First-principles data

Formula & Space group & Functional & Remark & Result \\
\hline
Mn$_{2}$Bi & P4/nmm & SevenNet-l3i5 (machine-learned potential) & not the ground state & shear modulus (Hill average) 36.47 GPa; Young's modulus (Hill average) 82.29 GPa; elastic constant C11 93.17 GPa; elastic constant C12 25.78 GPa; elastic constant C13 11.07 GPa; elastic constant C33 61.03 GPa \\
ordered In$_{2.5}$Al$_{0.5}$N$_{2}$As & P3m1 & GGA-PBEsol & - & shear modulus (Hill average) 37.43 GPa; Young's modulus (Hill average) 99.62 GPa; elastic constant C11 158.7 GPa; elastic constant C12 67.64 GPa; elastic constant C13 61.86 GPa; elastic constant C33 183.8 GPa \\
SnSi$_{5}$ & P2/m & r2SCAN meta-GGA & - & shear modulus (Hill average) 58.23 GPa; Young's modulus (Hill average) 141.9 GPa; Poisson's ratio (Hill average) 0.218; Vickers hardness (empirical estimate) 8.793 GPa; longitudinal speed of sound in a polycrystal 7.072 km/s; transverse speed of sound in a polycrystal 4.244 km/s \\
NaLi4NBr2 & R-3m & MACE-MPA-0 (machine-learned potential) & - & shear modulus (Hill average) 24.57 GPa; Young's modulus (Hill average) 60.06 GPa; elastic constant C11 73.05 GPa; elastic constant C12 27.55 GPa; elastic constant C13 13.18 GPa; elastic constant C33 71.80 GPa \\
Na$_{2}$YBiTe$_{4}$ & P2/m & PET-OMAD-S+D3(BJ) (machine-learned potential) & - & shear modulus (Hill average) 20.45 GPa; Young's modulus (Hill average) 51.41 GPa; Poisson's ratio (Hill average) 0.257; longitudinal speed of sound in a polycrystal 3.222 km/s; transverse speed of sound in a polycrystal 1.842 km/s; elastic Debye temperature 197.4 K \\
CsO$_{3}$Cl & R3m & GGA-PBEsol & - & shear modulus (Hill average) 8.65 GPa; Young's modulus (Hill average) 22.01 GPa; elastic constant C11 34.35 GPa; elastic constant C12 12.63 GPa; elastic constant C13 10.41 GPa \\
K$_{2}$CrH$_{5}$ & P4/mmm & GGA-PBEsol & not the ground state & shear modulus (Hill average) 15.15 GPa; Young's modulus (Hill average) 36.96 GPa; elastic constant C11 43.18 GPa; elastic constant C12 4.12 GPa; elastic constant C13 9.12 GPa; elastic constant C33 75.31 GPa \\
RbAgAlF$_{6}$ & C2 & PET-MAD-S 1.6 (machine-learned potential) & - & shear modulus (Hill average) 8.77 GPa; Young's modulus (Hill average) 24.18 GPa; Poisson's ratio (Hill average) 0.378; longitudinal speed of sound in a polycrystal 3.531 km/s; transverse speed of sound in a polycrystal 1.563 km/s; elastic Debye temperature 203.6 K \\
Cs$_{4}$Ag$_{2}$CuAuTe$_{4}$ & Imm2 & MACE-MPA-0 (machine-learned potential) & - & shear modulus (Hill average) 12.83 GPa; Young's modulus (Hill average) 32.59 GPa; highest zone-centre vibration of the computed cell 158.8 cm⁻¹; energy of mixing from Cs2AgAuTe2 and Cs2AgCuTe2 in the P-6m2 structure -3.043 meV/atom; Poisson's ratio (Hill average) 0.270; longitudinal speed of sound in a polycrystal 2.708 km/s \\
HfTa3CN3 & P3m1 & SevenNet-l3i5 (machine-learned potential) & - & shear modulus (Hill average) 130.7 GPa; Young's modulus (Hill average) 346.4 GPa; elastic constant C11 499.6 GPa; elastic constant C12 245.7 GPa; elastic constant C13 235.7 GPa; elastic constant C33 534.5 GPa \\
Mg4ZnCdO6 & C2/m & SevenNet-0+D3(BJ) (machine-learned potential) & - & shear modulus (Hill average) 72.66 GPa; Young's modulus (Hill average) 187.8 GPa; highest zone-centre vibration of the computed cell 618.5 cm⁻¹; energy of mixing from Mg2CdO3 and Mg2ZnO3 in the P-3m1 structure 16.09 meV/atom; Poisson's ratio (Hill average) 0.292; longitudinal speed of sound in a polycrystal 6.991 km/s \\
RbGaPH & P3m1 & PET-MAD-S 1.6 (machine-learned potential) & - & shear modulus (Hill average) 26.65 GPa; Young's modulus (Hill average) 65.75 GPa; elastic constant C11 97.91 GPa; elastic constant C12 23.68 GPa; elastic constant C13 23.74 GPa; elastic constant C33 50.05 GPa \\
ordered Mg$_{0.4}$Cd$_{0.2}$Zn$_{0.4}$O & I$\bar{4}$m2 & MACE-MPA-0 (machine-learned potential) & - & shear modulus (Hill average) 35.45 GPa; Young's modulus (Hill average) 95.90 GPa; elastic constant C11 176.4 GPa; elastic constant C12 56.73 GPa; elastic constant C13 96.28 GPa; elastic constant C33 126.2 GPa \\
Zr2InC & R3m & PET-MAD-S 1.6 (machine-learned potential) & - & shear modulus (Hill average) 65.92 GPa; Young's modulus (Hill average) 163.3 GPa; elastic constant C11 221.0 GPa; elastic constant C12 62.54 GPa; elastic constant C13 48.56 GPa; elastic constant C33 181.6 GPa \\
Lu3RhNi2 & P4/mmm & SevenNet-l3i5 (machine-learned potential) & - & shear modulus (Hill average) 26.14 GPa; Young's modulus (Hill average) 72.19 GPa; elastic constant C11 148.6 GPa; elastic constant C12 78.80 GPa; elastic constant C13 76.11 GPa; elastic constant C33 148.4 GPa \\
LiTiRuP & F$\bar{4}$3m & PET-OMat-S+D3(BJ) (machine-learned potential) & - & shear modulus (Hill average) 89.21 GPa; Young's modulus (Hill average) 229.3 GPa; elastic constant C11 244.8 GPa; elastic constant C12 144.4 GPa; elastic constant C44 131.1 GPa; Poisson's ratio (Hill average) 0.285 \\
PbAg2S2 & P-3m1 & DFT-LDA & - & shear modulus (Hill average) 22.98 GPa; Young's modulus (Hill average) 62.83 GPa; elastic constant C11 109.9 GPa; elastic constant C12 65.40 GPa; elastic constant C13 62.71 GPa; elastic constant C33 108.2 GPa \\
SrTe$_{3}$ & P4/mbm & PET-OMat-S (machine-learned potential) & - & shear modulus (Hill average) 13.14 GPa; Young's modulus (Hill average) 35.08 GPa; Poisson's ratio (Hill average) 0.335; longitudinal speed of sound in a polycrystal 2.999 km/s; transverse speed of sound in a polycrystal 1.494 km/s; elastic Debye temperature 155.3 K \\
In$_{3}$B$_{2}$NP$_{4}$ & R3m & PET-MAD-S 1.6 (machine-learned potential) & - & shear modulus (Hill average) 49.60 GPa; Young's modulus (Hill average) 126.8 GPa; elastic constant C11 144.0 GPa; elastic constant C12 49.63 GPa; elastic constant C13 64.53 GPa; elastic constant C33 240.9 GPa \\
Mg$_{3}$TeS$_{2}$ & Cmc2$_{1}$ & GGA-PBEsol & - & shear modulus (Hill average) 14.99 GPa; Young's modulus (Hill average) 40.87 GPa; highest zone-centre vibration of the computed cell 340.8 cm⁻¹; energy of mixing from MgTe and MgS in the P63mc structure 14.91 meV/atom; Poisson's ratio (Hill average) 0.363; longitudinal speed of sound in a polycrystal 4.940 km/s \\
BaMgBiH & P4/nmm & SevenNet-l3i5 (machine-learned potential) & - & shear modulus (Hill average) 12.82 GPa; Young's modulus (Hill average) 33.73 GPa; elastic constant C11 56.00 GPa; elastic constant C12 18.86 GPa; elastic constant C13 21.79 GPa; elastic constant C33 40.29 GPa \\
Ru$_{7}$Ir & Cmm2 & PET-MAD-S 1.6 (machine-learned potential) & - & shear modulus (Hill average) 155.1 GPa; Young's modulus (Hill average) 389.4 GPa; Poisson's ratio (Hill average) 0.256; longitudinal speed of sound in a polycrystal 5.866 km/s; transverse speed of sound in a polycrystal 3.362 km/s; elastic Debye temperature 465.7 K \\
Pb2Sn2S3Se & Cm & GGA-PBEsol & - & shear modulus (Hill average) 32.44 GPa; Young's modulus (Hill average) 82.03 GPa; Poisson's ratio (Hill average) 0.264; longitudinal speed of sound in a polycrystal 3.865 km/s; transverse speed of sound in a polycrystal 2.187 km/s; elastic Debye temperature 246.6 K \\
InGa$_{2}$Al$_{3}$As$_{4}$Sb$_{2}$ & Cm & GGA-PBEsol & - & shear modulus (Hill average) 32.51 GPa; Young's modulus (Hill average) 82.72 GPa; highest zone-centre vibration of the computed cell 351.9 cm⁻¹; energy of mixing from In3Al3As4Sb2 and Ga3Al3As4Sb2 in the Cm structure -0.338 meV/atom; Poisson's ratio (Hill average) 0.272; Vickers hardness (empirical estimate) 4.910 GPa \\